Crystal & Space group & Case & Theory & Remark & Result \\
\hline
baddeleyite-type HfO₂ & - & Zr_Hf–Cuᵢ complex, charge 0, spin 1/2, about C1 symmetry, nucleus: O with 3 Hf at 2.10 to 2.29 Å, 1 Cu at 2.19 Å and 1 Zr at 2.24 Å, 2.24 Å from the atom with the most spin & DD-PBE0 on HSE06 geometries & this charge is never the stable one & isotropic ¹⁷O hyperfine coupling a -40.8 MHz; axial ¹⁷O hyperfine coupling b (A∥ = a + 2b) -10.1 MHz; quadrupole coupling eQVzz/h of ¹⁷O 1.29 MHz; net spin on the atom (in its Voronoi cell) 0.072 electrons \\
MgO & Fm3̄m, no. 225 & Ga_Mg–Ga_Mg complex, charge -1, spin 1/2, about C2h symmetry, nucleus: O with 5 Mg at 2.01 to 2.11 Å, 2.44 Å from the atom with the most spin, mean of 2 alike & HSE06 & this charge is never the stable one & isotropic ¹⁷O hyperfine coupling a -58.5 MHz; axial ¹⁷O hyperfine coupling b (A∥ = a + 2b) -7.17 MHz; quadrupole coupling eQVzz/h of ¹⁷O 0.21 MHz; field-gradient asymmetry η 0.46; net spin on the atom (in its Voronoi cell) 0.051 electrons; net s spin on the atom (in its PAW sphere) 0.007 electrons \\
HfZrO₄ & Pc, no. 7 & Al_Hf–N_O complex, polar orthorhombic phase, Hf and Zr in alternate (001) planes, charge +3, spin 1/2, on the O site with 2 Hf and 1 Zr at a mean 2.11 Å, about C1 symmetry, nucleus: O with 1 N at 1.34 Å and 2 Zr at 2.22 to 2.32 Å, 1.34 Å from the atom with the most spin & r2SCAN on HSE06 geometries & in a test radical the isotropic part was over 25% off the all-electron value & isotropic ¹⁷O hyperfine coupling a -20.2 MHz; axial ¹⁷O hyperfine coupling b (A∥ = a + 2b) -23.2 MHz \\
rutile TiO2 & P42/mnm & Re on Ti's site, charge 0, spin 3/2, about D2h symmetry, nucleus: O with 3 Ti at 1.92 to 2.00 Å, 4.62 Å from the atom with the most spin, mean of 4 alike & PBEsol on HSE06 geometries & - & isotropic ¹⁷O hyperfine coupling a -0.13 MHz; axial ¹⁷O hyperfine coupling b (A∥ = a + 2b) -0.18 MHz; net spin on the atom (in its Voronoi cell) 0.003 electrons \\
α-Al2O3 & R-3c & interstitial Ru, charge +3, spin 1/2, about C1 symmetry, nucleus: O with 3 Al at 1.86 to 2.08 Å and 1 Ru at 1.93 Å, 1.93 Å from the atom with the most spin & PBEsol on HSE06 geometries & - & isotropic ¹⁷O hyperfine coupling a -0.66 MHz; axial ¹⁷O hyperfine coupling b (A∥ = a + 2b) -8.16 MHz; quadrupole coupling eQVzz/h of ¹⁷O 4.11 MHz; net spin on the atom (in its Voronoi cell) 0.049 electrons \\
alpha-quartz SiO2 & P3221 & Sn on Si's site next to Sn on Si's site, charge -1, spin 1/2, about C1 symmetry, nucleus: O with 1 Si at 1.59 Å and 1 Sn at 1.95 Å, 3.35 Å from the atom with the most spin & r2SCAN on HSE06 geometries & a lower, rearranged state exists; in a test radical the isotropic part was over 25% off the all-electron value & isotropic ¹⁷O hyperfine coupling a -21.5 MHz; axial ¹⁷O hyperfine coupling b (A∥ = a + 2b) -4.56 MHz \\
rutile GeO2 & P42/mnm & Hg on Ge's site, charge +1, spin 1/2, about D2h symmetry, nucleus: O with 2 Ge at 1.83 Å and 1 Hg at 2.08 Å, 2.08 Å from the atom with the most spin, mean of 2 alike & r2SCAN on HSE06 geometries & in a test radical the isotropic part was over 25% off the all-electron value & isotropic ¹⁷O hyperfine coupling a -97.1 MHz; axial ¹⁷O hyperfine coupling b (A∥ = a + 2b) -37.2 MHz \\
baddeleyite (ZrO₂) & - & Rh_Zr, charge -2, spin 1/2, about C1 symmetry, nucleus: O with 3 Zr at 2.08 to 2.15 Å, 2.85 Å from the atom with the most spin & HSE06 & this charge is never the stable one & isotropic ¹⁷O hyperfine coupling a -3.24 MHz; axial ¹⁷O hyperfine coupling b (A∥ = a + 2b) -0.99 MHz; quadrupole coupling eQVzz/h of ¹⁷O 2.10 MHz; field-gradient asymmetry η 0.39; net spin on the atom (in its Voronoi cell) 0.005 electrons; net p spin on the atom (in its PAW sphere) 0.003 electrons \\